reaction Ti(N(CH3)2)4* → Ti(N(CH3)2)3* + N(CH3)2* on Si-terminated C54-TiSi2(111) precovered with 3.9 N(CH3)2 per nm², cell cross-section 1.82 nm^2
functional: rev-vdW-DF2
remark: the search may have missed a lower arrangement of the layer
breaking Ti-N bond distance at the TS: 3.28 angstrom
magnitude of the TS imaginary frequency with the slab atoms held fixed: 90 cm-1
total net Bader charge of the adsorbed species in the TS geometry: -0.45 e
ZPE difference between transition state and initial state: 0.03 eV